Calculated properties

Crystal	System	Functional	Remark	Quadrupole coupling C_Q of ²H [MHz]	Field-gradient asymmetry η
low-density non-crystalline InGaZnO4 (mass density 5.24 g/cm³)	H atom (neighbours Ga at 1.58 Å (which has 3 O); nearest O at 2.77 and 2.84 Å) at an O vacancy holding one H (charge +1; as H on metal; the missing O was bonded to 1 In, 1 Ga and 1 Zn; nearest metals Ga at 1.5 Å, Zn at 2.4 Å, In at 3.3 Å, Zn at 3.4 Å and Zn at 3.4 Å)	LAK on r²SCAN geometries	such values missed their lab check, which had only other elements; a learned potential made the glass	0.071	0.11